{"compound": "rhombohedral LaRhCuZn", "space_group": "R3m", "system": "(11-20) slab, 4.3-Å-thick slab", "method": "MS-PBEl", "remark": "doubtful: it includes the strain energy of another functional's geometry", "surface energy per unit area [J/m²]": 1.2}
{"compound": "monoclinic Zn₄S₃Te", "space_group": "Cm", "method": "HSE06 hybrid DFT", "length of lattice vector a [Å]": 26.02, "cell parameter along the b axis [Å]": 3.967, "c [Å]": 6.860}
{"compound": "K2Mo2O7", "space_group": "P-1", "system": "N substituting for O (site 3 of 7), 1 in 28", "method": "DFT (PBEsol)", "calculated energy separation between the highest filled and lowest empty states [eV]": 0.975}
{"compound": "tetragonal YbCuAs₂", "space_group": "P4/nmm", "system": "(100) slab, 3.9-Å-thick slab", "method": "r2SCAN+SOC", "remark": "doubtful: it includes the strain energy of another functional's geometry", "surface energy per unit area [J/m²]": 0.9}
{"compound": "monoclinic Cd₃ZnSSe₃", "space_group": "Pm", "system": "neutral selenium monovacancy (VSe) (site 3 of 3), 32-atom simulation cell", "method": "r2SCAN meta-GGA", "average nearest-neighbor outward relaxation at the defect site [Å]": -0.314, "maximum host-atom displacement Δr_max [Å]": 0.734}
{"compound": "orthorhombic bismuth trifluoride (BiF₃)", "space_group": "Pnma", "system": "(100) slab, 9.8-Å-thick slab", "method": "r2SCAN+D4", "E_vac − E_CBM [eV]": 2.7}
{"compound": "monoclinic La₃LuTe₂SeS", "space_group": "Pm", "method": "r2SCAN meta-GGA", "polycrystalline transverse sound velocity [km/s]": 2.205, "Debye temperature derived from elastic moduli [K]": 238.7}
{"compound": "CaNbGe", "space_group": "I4/mmm", "method": "SCAN", "near-Fermi-level density of states (DOS, window half-width ≈ 0.4 eV) [states/eV per atom]": 0.570}